Within PBEsol, Sb₄O₄TeS (No. 65) is found to have a density of states within about 0.2 eV of the Fermi level of 0.093 states/eV per atom.
copper aluminum telluride (No. 160) was studied in LDA (VWN), where its density of states within about 0.2 eV of the Fermi level equals 0.099 states/eV per atom.
HfMo (Cmm2) was studied in mBEEF, where its density of states within about 0.2 eV of the Fermi level equals 1.065 states/eV per atom.
Within vdW-DF3-opt1, Ge₄AsP₃ (No. 107) (external pressure of 6 GPa) is found to have a density of states within about 0.2 eV of the Fermi level of 0.216 states/eV per atom.
BaCaPdGa (No. 160) was studied in HSE06, where its density of states within about 0.2 eV of the Fermi level equals 0.827 states/eV per atom.
Within r²SCAN, TiIrAuCu (No. 47) is found to have a density of states within about 0.2 eV of the Fermi level of 0.902 states/eV per atom, a mean Fermi velocity of 2.636 10⁵ m/s, a Drude plasma energy (mean over directions) of 3.947 eV and a resistivity times mean free path, ρλ (mean over directions) of 10.79 10⁻¹⁶ Ω m².
AuGeTe4 (C2/m) (-1.2% biaxial strain in the (010) plane) was studied in HSE06, where its density of states within about 0.2 eV of the Fermi level equals 0.370 states/eV per atom, its energy relative to the unstrained cell equals 1.693 meV/atom and its mean in-plane stress, positive in tension equals -0.748 GPa.
Within LDA, WAg (P4/nmm) is found to have a density of states within about 0.2 eV of the Fermi level of 0.384 states/eV per atom.
SrMg₂PtGe (No. 107) was studied in LDA (VWN), where its density of states within about 0.2 eV of the Fermi level equals 0.449 states/eV per atom.
MnRhPtSn (No. 216) was studied in r²SCAN, where its density of states within about 0.2 eV of the Fermi level equals 0.692 states/eV per atom, its mean Fermi velocity equals 4.773 10⁵ m/s, its spin polarisation near the Fermi level equals -38.02 % and its largest spin moment on one atom equals 4.183 μB.
Within r²SCAN, SrPd2As2 (I4/mmm) (on the lattice of SrCo2As2) is found to have a density of states within about 0.2 eV of the Fermi level of 0.717 states/eV per atom.
CdZrZn₂ (No. 123) was studied in WC, where its density of states within about 0.2 eV of the Fermi level equals 0.456 states/eV per atom and its mean Fermi velocity equals 6.121 10⁵ m/s.
InGaPSb (No. 160) (+3.6% [0001] uniaxial strain, lateral dimensions fixed) was studied in PBEsol, where its density of states within about 0.2 eV of the Fermi level equals 0.109 states/eV per atom, its energy relative to the unstrained cell equals 11.50 meV/atom and its uniaxial stress, positive in tension equals 3.610 GPa.
Within LDA, rock-salt TiN (Fm-3m) (+2.4% biaxial strain in the (111) plane) is found to have a density of states within about 0.2 eV of the Fermi level of 0.415 states/eV per atom, a mean Fermi velocity of 6.987 10⁵ m/s, a Drude plasma energy (mean over directions) of 7.735 eV, a Drude plasma energy (in the basal plane) of 7.613 eV, a Drude plasma energy (along c) of 7.973 eV and a resistivity times mean free path, ρλ (mean over directions) of 6.021 10⁻¹⁶ Ω m². In the lab, unstrained TiN (Fm-3m) shows a plasma energy of 7 eV.
Hf₂TaCN₂ (No. 139) was studied in SCAN, where its density of states within about 0.2 eV of the Fermi level equals 0.249 states/eV per atom.
Within mTASK, Ga₂Al₂N₃Sb (No. 35) is found to have a density of states within about 0.2 eV of the Fermi level of 0.235 states/eV per atom.
Within SG4, Mg₃Hf₄Zr₂ (No. 2) (external pressure of 3 GPa) is found to have a density of states within about 0.2 eV of the Fermi level of 0.580 states/eV per atom.
SrMg₂PtCd (No. 107) (with the lattice vectors of SrMg₂PtIn) was studied in PBEsol, where its density of states within about 0.2 eV of the Fermi level equals 0.503 states/eV per atom, its Drude plasma energy (mean over directions) equals 5.046 eV, its Drude plasma energy (in the basal plane) equals 4.968 eV, its Drude plasma energy (along c) equals 5.198 eV, its resistivity times mean free path, ρλ (mean over directions) equals 14.18 10⁻¹⁶ Ω m² and its resistivity times mean free path, ρλ (in the basal plane) equals 14.13 10⁻¹⁶ Ω m².
Within r2SCAN+SOC, Cu2Au2Ag (C2/c) (+1.5% biaxial strain in the (001) plane) is found to have a density of states within about 0.2 eV of the Fermi level of 0.278 states/eV per atom.
Within HSE06, W₂CuNi (No. 25) is found to have a density of states within about 0.2 eV of the Fermi level of 0.410 states/eV per atom and a mean Fermi velocity of 5.080 10⁵ m/s.
LaRhAsF (No. 129) was studied in PBEsol, where its density of states within about 0.2 eV of the Fermi level equals 0.431 states/eV per atom, its shear modulus (Hill average) equals 65.76 GPa, its Young's modulus (Hill average) equals 167.4 GPa, its elastic constant C11 equals 209.2 GPa, its elastic constant C12 equals 95.60 GPa and its elastic constant C13 equals 87.97 GPa.
LaSbAs (P-6m2) was studied in AM05, where its density of states within about 0.2 eV of the Fermi level equals 0.622 states/eV per atom.
YNi₂Al (No. 194) was studied in r²SCAN, where its density of states within about 0.2 eV of the Fermi level equals 0.543 states/eV per atom.
In₃NAs₂ (No. 156) was studied in r²SCAN, where its density of states within about 0.2 eV of the Fermi level equals 0.107 states/eV per atom.